rhombohedral B6P(0001) with a wurtz-stannite Cu2MgSiS4(110) overlayer by r2SCAN+rVV10 → interface separation energy 1.40 J m⁻², shortest interatomic distance across the interface 1.87 Å, interface dipole -1.62 eV
half-Heusler LiZnP(110) with a cubic CdTe(110) overlayer by r2SCAN+rVV10 → interface separation energy 0.31 J m⁻², shortest interatomic distance across the interface 2.67 Å, interface dipole 0.57 eV
Ni(001) on V2O5(001) (shcherbinaite structure) by r2SCAN+rVV10 (remark: this method failed a lab check: a work of adhesion's change between two substrates) → work of interfacial separation per unit area 1.42 J m⁻², work of adhesion (capped at twice the metal surface energy) 1.42 J m⁻², Young contact angle θY 121 °
cubic RuS2(100) with a tetragonal Cu2WS4(001) overlayer by r2SCAN+rVV10 → interface separation energy 0.93 J m⁻², shortest interatomic distance across the interface 2.45 Å, interface dipole -0.09 eV
RuAl(110)/B-ended aluminium diboride-type ZrB2(0001) interface by r2SCAN+rVV10 → work of interfacial separation per unit area 4.87 J m⁻², work of adhesion (capped at twice the metal surface energy) 4.87 J m⁻², Young contact angle θY 37 °, interfacial distance 1.80 Å
monoclinic ScTaO4(010) with an orthorhombic NiSi(001) overlayer by r2SCAN+rVV10 (remark: this method failed a lab check: work of separation) → interface separation energy 1.18 J m⁻²
Ni(111)/C40-type TaSi2(0001) interface by r2SCAN+rVV10 (remark: this method failed its lab check) → work of interfacial separation per unit area 4.88 J m⁻², work of adhesion (capped at twice the metal surface energy) 4.88 J m⁻², Young contact angle θY 13 °
cubic Ca3BiN(110) with a trigonal GeO2(10-11) overlayer by r2SCAN+rVV10 → interface separation energy 1.98 J m⁻², shortest interatomic distance across the interface 1.77 Å, interface dipole 3.63 eV
tetragonal Ba2ZrO4(001) with a cubic CdTe(100) overlayer by r2SCAN+rVV10 → interface separation energy 0.62 J m⁻², shortest interatomic distance across the interface 2.17 Å, interface dipole 2.29 eV
TiAl(101)/Al2O3(11−20) (corundum type) interface by r2SCAN+rVV10 (remark: this method failed a lab check: a work of adhesion's change between two substrates) → work of interfacial separation per unit area 1.74 J m⁻², work of adhesion (capped at twice the metal surface energy) 1.74 J m⁻², Young contact angle θY 99 °
trigonal BaMg2Sb2(0001) with a tetragonal Pt3Ge(101) overlayer by r2SCAN+rVV10 (remark: this method failed a lab check: work of separation) → interface separation energy 1.81 J m⁻²
monoclinic CuNbO3(021) with an orthorhombic SnS(100) overlayer by r2SCAN+rVV10 → interface separation energy 0.38 J m⁻², shortest interatomic distance across the interface 2.35 Å, interface dipole -0.76 eV
hexagonal WB2(10-12) with an orthorhombic CrB(010) overlayer by r2SCAN+rVV10 → interface separation energy 4.66 J m⁻², shortest interatomic distance across the interface 2.10 Å, V_CPD -0.69 eV
tetragonal InGaSb2(112) [zincblende (110)] with a chalcopyrite ZnSnSb2(110) overlayer, coincidence cell 2 by r2SCAN+rVV10 → interface separation work (W_sep) 1.25 J m⁻², shortest interatomic distance across the interface 2.62 Å, interface dipole 0.09 eV
palmierite-type Sr3V2O8(01-12) with a tetragonal HfO2(001) overlayer by r2SCAN+rVV10 → interface separation energy 0.95 J m⁻², shortest interatomic distance across the interface 2.18 Å, interface dipole 1.88 eV
cubic CdTe(110) with a cubic ErAuSn(110) overlayer by r2SCAN+rVV10 → interface separation energy 1.55 J m⁻², shortest interatomic distance across the interface 2.76 Å, interface dipole 0.02 eV
orthorhombic Pd3S(110) with an AlB2-type YSi2(10-11) overlayer by r2SCAN+rVV10 → interface separation energy 3.05 J m⁻², shortest interatomic distance across the interface 2.26 Å, V_CPD -0.86 eV
P42/mnm CoGa3(111) on P-3m1 SrMg2As2(0001) by r2SCAN+rVV10 (remark: this method failed a lab check: work of separation) → interface separation energy 1.06 J m⁻²
cubic In2O3(110) with a cubic SrHg(110) overlayer by r2SCAN+rVV10 (remark: this method failed a lab check: work of separation) → interface separation energy 1.85 J m⁻²
perovskite GdScO3(100) with a perovskite YScO3(100) overlayer by r2SCAN+rVV10 → interface separation energy 3.26 J m⁻², shortest interatomic distance across the interface 2.09 Å, interface dipole 0.00 eV
monoclinic Y2SiO5(20-1) with a β′-NbRu(110) overlayer by r2SCAN+rVV10 (remark: this method failed a lab check: work of separation) → interface separation energy 1.94 J m⁻²
zircon-type CaCrO4(100) with a cubic Rb2SnCl6(111) overlayer by r2SCAN+rVV10 → interface separation energy 0.41 J m⁻², shortest interatomic distance across the interface 2.79 Å, interface dipole -0.68 eV
hexagonal BaNiO3(11-20) with a tetragonal Ca4Sb2O(001) overlayer by r2SCAN+rVV10 → interface separation energy 1.34 J m⁻², shortest interatomic distance across the interface 2.07 Å, interface dipole -0.35 eV
monoclinic Nb2O5(100) with an orthorhombic Y3Ge4(001) overlayer by r2SCAN+rVV10 (remark: this method failed a lab check: work of separation) → interface separation energy 1.76 J m⁻²